DFT results

vapor-phase BH3 addition to VOCl3 producing VH(BH2O)Cl3 | ωB97X-D3(BJ) | reaction entropy at 298 K and 1 bar -121.0 J/(mol K) | zero-point contribution to the reaction enthalpy 8.5 kJ/mol
amorphous In-Ga-Zn oxide (In:Ga:Zn = 3:1:2), O atom (bonded to 2 In and 2 Zn at 1.94 to 2.27 Å), defect-free, quenched sample 5 | r²SCAN (remark: such values missed their lab check; a learned potential made the glass) | quadrupole coupling C_Q of ¹⁷O 0.80 MHz | field-gradient asymmetry η 0.51